Formula & System & Theory & Result \\
\hline
transition state of the gas-phase abstraction Rh(EtCp)(CO)2 + CH3 → Rh(cyclo[C(CH2CH2)CHCHCHCH])(CO)2 + CH4 & doublet path & ωB97X-D3(BJ) & magnitude of ν_imag 1848 1/cm; Hirshfeld group charge Q of the atoms originating from the first reactant 0.03 e; summed atomic spin populations Σρ_spin of the reactant 1 fragment 0.51 \\
transition state for the gas-phase protolysis reaction SiCl(CH3)(OCH3)2 + CH3OH → SiCl(OCH3)3 + CH4 & singlet path & ωB97X-D3(BJ) & magnitude of ν_imag 1261 1/cm; additional inter-reactant Si–H bond distance 1.84 angstrom; Mayer bond index of the additional Si–H bond joining the two reactants 0.15; Hirshfeld group charge Q of the atoms originating from the first reactant -0.14 e \\
2nd TS for W-O cleavage with HF2⁻(aq) as the etching species and the WO2(OH)-OWO2OH cluster standing in for WO3 & 3 further explicit waters, etchant at 1 mol/L, a path on which the metal first binds the new group; at this point: W-F forms and H transfer & B3LYP-D4/C-PCM & magnitude of the imaginary frequency ν‡ 58 1/cm; tungsten–fluorine separation along the forming bond 2.874 angstrom; angle between the forming bond and the leaving-group bond 74 deg \\
transition state for the gas-phase protolysis reaction RuClF4 + HCl → RuCl2F3 + HF & quartet path & ωB97X-D3(BJ) & magnitude of ν_imag 734 1/cm; Hirshfeld group charge Q of the atoms originating from the first reactant -0.08 e; summed atomic spin populations Σρ_spin of the reactant 1 fragment 2.97 \\
transition state of the gas-phase ligand exchange Ir(EtCp)(CO)2 + AlCl3 → IrCl(CO)2 + Al(EtCp)Cl2 & singlet path, step 2 of 2 & ωB97X-D3(BJ) & magnitude of ν_imag 57 1/cm; additional inter-reactant Ir–Cl bond distance 2.62 angstrom; Mayer bond index of the additional Ir–Cl bond joining the two reactants 0.23; Hirshfeld group charge Q of the atoms originating from the first reactant 0.06 e \\